Calculated properties

Formula; System; Functional; Remark; Unit-cell parameter frozen at the single-layer value [Å]; Interlayer binding energy per interface [meV/Å²]; Electrostatic potential jump from the vacuum below to the vacuum above [mV]; 2D sheet polarization normal to the plane (positive toward the top) [pC/m]
5-layer stack of WSe2 in AbA CaC BcB CaC AbA stacking; stacking order: bottom → top, anions: uppercase; optB86b-vdW; not checked against measurements; 3.297; 24.83; 0.0; 0.000